1. CaHN in Pnma, #62, keeping the SrHN lattice: evGW0@r²SCAN calculated bandgap energy 3.52 eV
2. Cd3HgSe4 in I-42m: WC (remark: doubtful: the gap is so narrow that the bands may be crossed or inverted) calculated bandgap energy 0.09 eV
3. ScCo3B2 in P6/mmm, +1% uniaxial strain along [11-20]: HSE06 calculated bandgap energy 0.00 eV
4. wolframite-type scandium orthotantalate: evGW@r²SCAN calculated bandgap energy 6.85 eV
5. Hg3As2Br2 in P-1, #2: QSGW calculated bandgap energy 1.72 eV
6. Zn3HgTeS3 in Cm, #8: DSH calculated bandgap energy 1.57 eV
7. discandium trisulfide (Sc2S3) in C2/c, #15: HSE06 calculated bandgap energy 1.94 eV [experimental value: Sc2S3 (Fddd): band gap 2.8 eV]
8. InScGaN3 in Imm2, #44: PBE0 calculated bandgap energy 3.03 eV